Calculated properties

ScB3O6 (C2) / DFT-HSE06 / ΔH_f: -2.82 eV per atom
ZnAl (10-17) surface (R-3m, #166) / DFT-r2SCAN / surface energy per unit area: 0.79 J/m²
LaMg6Ga2 (112) surface (P4/mmm, #123) / DFT-r2SCAN (remark: on (112), next to Ga, La and Mg) / DFT-r2SCAN energy of side-by-side H2 dissociation products: -0.79 eV
Mo2SeS3 (P21/m) / G0W0@r2SCAN, before the exciton / calculated QP gap E_g (G₀W₀, no e–h interaction): 1.29 eV